{"formula": "(111) surface of TiN with a full oxygen overlayer where the next nitrogen layer would lie and hydrogen on every third oxygen atom", "case": "C atom (in C5H14AlO; bonded to 3 H and Al; one of 2 alike) of reacted AlMe2(OiPr) (turned into C5H14AlO (with H from the slab, on O)), surface coverage 1.08 nm⁻²", "xc": "r2SCAN ΔSCF on r2SCAN+rVV10 geometries", "remark": "not checked against measurements; an idealized termination; other products may be lower", "initial-state part of the C 1s shift (relative to C bonded to 3 H and Al in gaseous AlMe2(OiPr), after adding the adsorbate-free surface's work function) [eV]": -0.32}